Computed values

[r2SCAN] orthorhombic Sc6Cu5Ge (Immm): real permittivity ε′ at 633 nm = 0.20, imaginary part of the dielectric function at 633 nm = 10
[r²SCAN+rVV10] V2MoTe6 (C2/m): V–Te nearest-neighbor distance = 2.60 Å, Mo–Te nearest-neighbor distance = 2.75 Å
[r2SCAN] orthorhombic Ra2AgF6 (Cmce): CBM effective mass = 5.00 m_e
[r2SCAN] orthorhombic CaRh5As2 (Immm): EFG Vzz (Ca) = 1.60 ×10²¹ V/m², ηQ(Ca) = 0.44, magnitude of e²qQ/h at the Ca site = 1.58 MHz, highest nuclear quadrupole resonance frequency of calcium = 0.332 MHz, EFG Vzz (As) = 10.2 ×10²¹ V/m², ηQ(As) = 0.35
[HSE06] monoclinic CsRbSiTe2Se (C2/m): computed bandgap energy = 2.37 eV
[r2SCAN] tetragonal HfTaFe2 (P4/mmm): Hf 5d contribution to N(EF) in states per eV per Hf atom = 0.44, Ta 5d contribution to N(EF) in states per eV per Ta atom = 0.59, Fe 3d contribution to N(EF) in states per eV per Fe atom = 0.47
[r2SCAN] hexagonal Hf4GaSiC2 (P-6m2): N(EF) = 0.32 per eV per atom
[r2SCAN] Hf6Fe5Ga (Immm): Hf 5d contribution to N(EF) in states per eV per Hf atom = 0.38, Fe 3d contribution to N(EF) in states per eV per Fe atom = 0.36, Ga 4s contribution to N(EF) in states per eV per Ga atom = 0.016, Ga 4p contribution to N(EF) in states per eV per Ga atom = 0.38